With PBE0-D3(BJ) on r2SCAN+rVV10 geometries, we obtain for the reaction Hf-O + HBr → Hf-Br + H-O of one molecule with one Hf-O bond in non-crystalline HfO2 (one bond chosen for a low-lying TS, d(Hf–O) = 2.21 Å, ∠Hf–O–Hf = 93° and 122° from this bond, 7 O on the attacked Hf, 3 Hf on the leaving O) (remark: the same calculation in r2SCAN+rVV10 missed its lab check on reaction energies; a learned potential made the glass; other bonds change too; the search is unsure in glasses with a metal; the molecule splits at another bond first; the attacked bond doesn't fully break) an energy change on reaction, starting from the free gas and the gas-free glass (negative when favoured) of 1.08 eV.
With r2SCAN+rVV10//rev-vdW-DF2, we obtain for the reaction Ru(cymene)(chd)* + O* → Ru(chd)* + cyclo[C(CH(CH3)2)CHCHC(CH3)(O)CHCH]* on Ru(10-15) (chd: 1,3-cyclohexadiene, cymene: p-cymene) (remark: this method puts whole depositions too far uphill) a ΔE_rxn (species adsorbed separately) of 0.75 eV.